orthorhombic NbPtSi(110) surface (Pnma), 9.8 Å thick by GGA-PBEsol → work function Φ 4.5 eV
ScPt7 (Fm-3m), neutral Pt vacancy (next to 12 Pt), 32-atom cell by r²SCAN → electronic density of states near the Fermi level (within about 0.4 eV) 0.968 states/eV per atom
rhombohedral Cu2SnBr6 (R-3) by rVV10 → average volume per atom 28 Å3/atom
LaY3O6 (R3), neutral Y vacancy (site 1 of 3), 30-atom cell, from the pure elements by MACE-MPA-0 (machine-learned potential) → formation energy E_f 11.9 eV